Task: estimate the PBEsol result for migration of phosphorus in the plane of the coincidence interface between Rh(111) and the Ti-terminated (111) face of TiN (16:13 heterointerface supercell, azimuthal angle 13.9°, misfit strain of -0.4% and -0.4% accommodated in TiN) (remark: the same calculation in r2SCAN missed its lab check; an idealized interface; may depend on the cell's width).
Answer: ΔE(P_Rh–V_Rh) vs. the lowest-energy P configuration there 1.26 eV